Computed values

formula	case	method	remark	initial-state contribution to the Zn 1s binding energy shift from the average over Zn atoms in the defect-free film [eV]	initial-state Zn 1s core-level binding energy shift relative to the same atom in the defect-free structure [eV]
amorphous InGaZnO4	Zn atom (bonded to 4 O; 2.28 Å from the defect) at interstitial H (charge -1; as a hydroxyl; nearest metals Zn at 2.3 Å, Ga at 2.3 Å, In at 2.6 Å, Ga at 2.7 Å and Ga at 3.2 Å)	r²SCAN	not checked against measurements; a learned potential made the glass; it may ionize in a larger cell; metals trap two of the electrons, and in HSE06 such forms are almost never as stable as charge +1; includes a lasting rearrangement of the glass; without the cell's charged background, about 0.2 eV higher per unit of positive charge; with the core hole its sign may differ	0.28	0.16